DFT results

Crystal	Case	Method	Result
surface obtained by adding 10.6 F atoms per nm² to bare W(110)	recoil ejection of F from the surface, single trajectory, topmost F bonded to 2 W atoms of the slab and given 5.636 eV of kinetic energy along the outward normal, 0.85 nm² supercell, T = 0 K	r2SCAN molecular dynamics	m(F) within the atomic spheres at t = 7.4 fs 0.00 μ_B; m(F) within the atomic spheres at t = 16.26 fs 0.00 μ_B; m(F) within the atomic spheres at t = 25.55 fs 0.00 μ_B; m(F) within the atomic spheres at t = 39.61 fs 0.44 μ_B; m(F) within the atomic spheres at t = 56.31 fs 0.53 μ_B
H-passivated Si(111) (one H per top-layer Si) after substitution of F for H at 0.9 nm⁻²	recoil ejection of F from the surface, outermost F coordinated to 1 Si of the surface, one run after a 6.639 eV kick straight out along the normal, lateral cell area 1.15 nm², 0 K	r2SCAN molecular dynamics	m(F) within the atomic spheres at t = 6.88 fs 0.00 μ_B; m(F) within the atomic spheres at t = 15.17 fs 0.00 μ_B; m(F) within the atomic spheres at t = 24.17 fs 0.00 μ_B; m(F) within the atomic spheres at t = 36.17 fs 0.44 μ_B; m(F) within the atomic spheres at t = 51.17 fs 0.50 μ_B